r2SCAN+SOC run on Y4C2Te [R-3m] finished: average DOS within approximately ±0.2 eV of the Fermi level = 0.471 states/eV per atom
PBEsol run on LaMnRuP2 [I-4m2], (100) surface, 4.0 Å film finished: average DOS within approximately ±0.2 eV of the Fermi level = 0.576 states/eV per atom, spin polarization P close to the Fermi level = -20.32 %, highest spin moment of any atom = 1.958 μ_B
mBEEF run on CaTiIr2Ge [I-4m2], (100) surface, 8.1 Å thick layer finished: average DOS within approximately ±0.2 eV of the Fermi level = 0.647 states/eV per atom
PBEsol run on Ag4Cu [C2/m], (100) surface, 9.4 Å thick layer finished: average DOS within approximately ±0.2 eV of the Fermi level = 0.276 states/eV per atom
HSE06 run on ScIrSn [P-62m], (10-10) surface, 19.5 Å thick layer finished: average DOS within approximately ±0.2 eV of the Fermi level = 0.442 states/eV per atom
v2-sregTM run on Sc4In2O [I4/mmm], (001) surface, 7.5 Å film finished: average DOS within approximately ±0.2 eV of the Fermi level = 0.518 states/eV per atom
r2SCAN+SOC run on Y2RhSn [P2_1/m], (100) surface, 11.6 Å thick layer finished: average DOS within approximately ±0.2 eV of the Fermi level = 0.680 states/eV per atom
BEEF-vdW run on Ag2SbF8 [C2/m], (010) surface, 7.7 Å thick layer finished: average DOS within approximately ±0.2 eV of the Fermi level = 0.335 states/eV per atom
HSE06 run on YScIrNi [F-43m], (110) surface, 6.9 Å thick layer (remark: doubtful) finished: average DOS within approximately ±0.2 eV of the Fermi level = 0.575 states/eV per atom
optB88-vdW run on FeCo3Ge [Cmcm], (001) surface, 5.9 Å thick layer finished: average DOS within approximately ±0.2 eV of the Fermi level = 1.065 states/eV per atom, spin polarization P close to the Fermi level = -52.51 %, highest spin moment of any atom = 2.902 μ_B
PBEsol run on Nb4InC2Se [P-6m2], (11-20) surface, 8.1 Å thick layer finished: average DOS within approximately ±0.2 eV of the Fermi level = 0.579 states/eV per atom
HISS run on RuIr8, (110)-oriented slab, film thickness ~12 Å, {100}-oriented with respect to the parent cubic axes, Au in place of the outermost Ir finished: average DOS within approximately ±0.2 eV of the Fermi level = 0.623 states/eV per atom